bare Ru(0001), band of the symmetric Ru-Si stretch of SiH bonded to three Ru (mixed with the wag of H bonded to Ru and Si; one mode per cell) at the reacting site before the step Cl* + SiH3* → SiH3Cl (earlier: SiH3Cl dissociates at its bond to Cl), 1.0 nm² cell | r2SCAN+rVV10 (remark: such values missed their lab check in r2SCAN+rVV10) | harmonic wavenumber 409 cm-1